Computed values

Within GAM, RbKGe2H6 [Pm] is found to have a hole effective mass (harmonic mean over directions) of 0.990 m0.
Within optB88-vdW, the Zn_{Y}^{0} defect in YNi2Zn3 [P6/mmm] (36-atom cell, from the pure elements) (remark: doubtful: it includes the strain energy of another functional's geometry) is found to have a formation enthalpy of 2.41 eV.
Within MACE-MPA-0 (machine-learned potential), a neutral vanadium-on-Mo antisite defect (site 1 of 2) in VMo2CrN4 [P3m1] (32-atom cell, from the pure elements) is found to have a formation enthalpy of -0.99 eV.
Within GAM, the Zr_{i}^{0} defect in Ni2ZrSnO6 [R3] (40-atom cell) (remark: not the ground state) is found to have a net μ_spin per cell of 14 Bohr magnetons and a maximum site-projected spin moment of 1.447 Bohr magnetons.